Computed values

Calculations on interstitial-type H defect near the boundary of non-crystalline Al2O3 on non-crystalline InGa3Zn2O8 (1.4 Å into the amorphous InGa3Zn2O8 from interface 2, bonded to 1 O at charge +1, bonded to 2 Ga at charge -1) with hybrid DFT (HSE06) (remark: one site in one model; this method missed its lab check) yield an isotropic hyperfine coupling constant A_iso of the 1H nucleus with the most spin density, charge state 0 of 1357.0 MHz.
With hybrid DFT (HSE06), we obtain for H interstitial near the interfaces of HfO2 on SiO2 on Si(110) (2.7 Å into the amorphous SiO2 from interface 3, the second interface of SiO2 with HfO2, bonded to 1 O at charge +1, bonded to 1 Hf at charge -1) (remark: one site in one model; this method missed its lab check) an isotropic hyperfine coupling constant A_iso of the 1H nucleus with the most spin density, charge state 0 of 1450.2 MHz.